1. t-phase Hf₀.₅Zr₀.₅O₂ (space group P42/nmc) with 6.25 cation% Si, Hf₁₅Zr₁₅Si₂O₆₄ SQS supercell, one configuration, matched to the polar phase's (001) plane at +1% biaxial strain, own lowest-energy orientation: PBEsol (remark: the same calculation in r2SCAN+rVV10 missed its lab check; the tetragonal cell is distorted, and is tetragonal only on average) E − E(monoclinic film) 31.4 meV per formula unit
2. t-phase ZrO₂ (space group P42/nmc) with 6.25 cation% Si, Zr₃₀Si₂O₆₄ SQS supercell, one configuration, matched to the polar phase's (111) plane at +2% biaxial strain, own lowest-energy orientation: LDA (remark: the same calculation in r2SCAN+rVV10 missed its lab check; the tetragonal cell is distorted, and is tetragonal only on average) E − E(monoclinic film) -48.4 meV per formula unit